Simulation summary

* RbTa2SbO8 (space group P2/c, monoclinic): r²SCAN+rVV10 net magnetization 0.0 Bohr magnetons per atom
* Ca3SnS4 (space group I4_132, cubic): r²SCAN+rVV10 net magnetization 0.0 Bohr magnetons per atom
* Bi4Sc4TiSn3O24 (space group Cmm2, orthorhombic): r²SCAN+rVV10 net magnetization 0.0 Bohr magnetons per atom
* TiB3O6 (space group C2/c, monoclinic): r2SCAN net magnetization 0.0 Bohr magnetons per atom
* Na2HgCd2Te4 (space group C2/c, monoclinic): r2SCAN net magnetization 0.0 Bohr magnetons per atom
* aluminium titanate (space group P-1, triclinic): r2SCAN net magnetization 0.0 Bohr magnetons per atom
* Sc3Ta3Ru8Sn2 (space group Pm-3m, cubic): r²SCAN+rVV10 net magnetization 0.0 Bohr magnetons per atom
* Na2HgSiO4 (space group Pc, monoclinic): r2SCAN net magnetization 0.0 Bohr magnetons per atom